Simulation summary

[PBE] BiS9Sb5, two-dimensional crystal: CBM depth below vacuum = 5.2 eV
[PBE] CdO4Sn3, two-dimensional crystal (remark: doubtful): CBM depth below vacuum = 3.6 eV
[HSE06@PBE] HfZrP2I2, sheet (remark: doubtful): CBM depth below vacuum = 4.3 eV
[HSE06@PBE] BiSb5Te9, sheet, +2% uniaxial strain along a shortest lattice vector: CBM depth below vacuum = 4.3 eV
[r2SCAN] PtSe4Sn, two-dimensional crystal: CBM depth below vacuum = 4.8 eV
[HSE06] BiCl6Sb, two-dimensional crystal: CBM depth below vacuum = 4.0 eV
[PBEsol] O2W, two-dimensional crystal: CBM depth below vacuum = 4.9 eV
[PBEsol] GaSSbTe2, two-dimensional crystal (remark: doubtful): CBM depth below vacuum = 5.4 eV